First-principles data

We ran RPBE//r2SCAN+rVV10 on the reaction Hf(acac)2* + 2 F* → Hf vacancy + HfF2(acac)2(g) at a top Hf atom (originally bonded to 6 F) on amorphous HfOF2 (1.39 nm² cell) (remark: not checked against measurements; a state may be metastable; one site of one small amorphous model) and found that its desorption energy (E_des) of the etch product is -0.24 eV.
We ran RPBE//r2SCAN+rVV10 on the reaction La(NH2)* + 2 F* → La vacancy + LaF2(NH2)(g) at a top La atom (originally bonded to 9 F) on (0001) facet of LaF3 (1.33 nm² cell) (remark: not checked against measurements) and found that its desorption energy (E_des) of the etch product is 2.96 eV.
When the reaction ZrBr2* + 2 F* → Zr vacancy + ZrF2Br2(g) at a top Zr atom (originally bonded to 6 F) on a-ZrF4 (1.39 nm² cell) is calculated with ωB97M-V//r2SCAN+rVV10 (remark: not checked against measurements; one site of one small amorphous model), the desorption energy (E_des) of the etch product is 2.44 eV.
We ran HSE06-D3(BJ)//r2SCAN+rVV10 on the reaction Al(SCH3)3* + 3 H* (on O) → Al vacancy holding 3 H + Al(SCH3)3(g) at a top Al atom (originally bonded to 3 O) on α-Al2O3 (0001), clean surface (1.37 nm² cell) (remark: not checked against measurements) and found that its desorption energy (E_des) of the etch product is 7.03 eV.
We ran ωB97M-V//r2SCAN+rVV10 on the reaction Al(PEt3)* + 3 F* → Al vacancy + AlF3(PEt3)(g) at a top Al atom (originally bonded to 6 F) on sixfold-coordinated site on the α-AlF3 (01-12) surface (1.92 nm² cell) (remark: not checked against measurements; a state may be metastable) and found that its desorption energy (E_des) of the etch product is 5.80 eV.
We ran rev-vdW-DF2//r2SCAN+rVV10 on the reaction Sn(acnac)2* + 2 F* → Sn vacancy + SnF2(acnac)2(g) (acnac = 4-iminopent-2-en-2-olate) at a top Sn atom (originally bonded to 6 F) on (001) facet of SnF4 (1.65 nm² cell) (remark: not checked against measurements) and found that its desorption energy (E_des) of the etch product is 3.58 eV.
When the reaction Ga(CH3CN)* + 3 F* → Ga vacancy + GaF3(CH3CN)(g) at a top Ga atom (originally bonded to 5 F) on GaF3(01-12) at its fivefold site (2.01 nm² cell) is calculated with r2SCAN+rVV10 (remark: not checked against measurements), the desorption energy (E_des) of the etch product is 5.39 eV.
When the reaction La(NMe2)2* + Cl* → La vacancy + LaCl(NMe2)2(g) at a top La atom (originally bonded to 8 Cl) on (10-10) facet of LaCl3 (1.96 nm² cell) is calculated with r2SCAN+rVV10 (remark: not checked against measurements), the desorption energy (E_des) of the etch product is 4.68 eV.
When the reaction Hf(CH3CN)2* + 4 F* → Hf vacancy + HfF4(CH3CN)2(g) at a top Hf atom (originally bonded to 6 F) on (100) facet of HfF4 (1.52 nm² cell) is calculated with rev-vdW-DF2//r2SCAN+rVV10 (remark: not checked against measurements; a state may be metastable), the desorption energy (E_des) of the etch product is 3.87 eV.
We ran r2SCAN+rVV10 on the reaction Pd(OH)2* → Pd vacancy + Pd(OH)2(g) at a top Pd atom (originally bonded to 4 Cl) on α-PdCl2, (110) surface (1.55 nm² cell) (remark: not checked against measurements) and found that its desorption energy (E_des) of the etch product is 5.45 eV.
When the reaction Mn(acnac)* + Cl* → Mn vacancy + MnCl(acnac)(g) (acnac = 4-iminopent-2-en-2-olate) at a top Mn atom (originally bonded to 5 Cl) on (10-14) facet of MnCl2 (1.58 nm² cell) is calculated with r2SCAN+rVV10 (remark: not checked against measurements), the desorption energy (E_des) of the etch product is 2.46 eV.
When the reaction Sc(CH3COO)2* + F* → Sc vacancy + ScF(CH3COO)2(g) at a top Sc atom (originally bonded to 5 F) on fivefold site of ScF3(100) (1.62 nm² cell) is calculated with ωB97M-V//r2SCAN+rVV10 (remark: not checked against measurements; a state may be metastable; includes a rearrangement of the surface; the vacancy's form may be peculiar to r2SCAN+rVV10), the desorption energy (E_des) of the etch product is 6.01 eV.
When the reaction Co(OCH3)2* → Co(OCH3)2(g) at the added Co atom (originally bonded to 4 Cl) on CoCl2(10-14) with an extra CoCl2 formula unit (1.49 nm² cell) is calculated with RPBE//r2SCAN+rVV10 (remark: not checked against measurements; its electronic state is in doubt), the desorption energy (E_des) of the etch product is 0.60 eV.
When the reaction FeI* + Cl* → Fe vacancy + FeClI(g) at a top Fe atom (originally bonded to 5 Cl) on FeCl2(10-14) (1.50 nm² cell) is calculated with rev-vdW-DF2//r2SCAN+rVV10 (remark: not checked against measurements; includes a rearrangement of the surface; its electronic state is in doubt; the vacancy's form may be peculiar to r2SCAN+rVV10), the desorption energy (E_des) of the etch product is 1.57 eV.
We ran HSE06-D3(BJ)//r2SCAN+rVV10 on the reaction Hf(C2H5)* + 3 F* → Hf vacancy + HfF3(C2H5)(g) at a top Hf atom (originally bonded to 6 F; already out on the surface, 6.3 Å from its lattice site) on fluorinated monoclinic HfO2(-111), with 18.3 F per nm² (in a rebuilt form of the surface, 1.31 nm² cell) (remark: not checked against measurements; the surface has many rebuilt forms, and lower ones may exist; the surface is metastable, as it has a lower form) and found that its desorption energy (E_des) of the etch product is 2.45 eV.
We ran ωB97M-V//r2SCAN+rVV10 on the reaction Cd(OCH3)2* → Cd vacancy + Cd(OCH3)2(g) at a top Cd atom (originally bonded to 7 F) on CdF2(111) (1.50 nm² cell) (remark: not checked against measurements; a state may be metastable) and found that its desorption energy (E_des) of the etch product is 4.99 eV.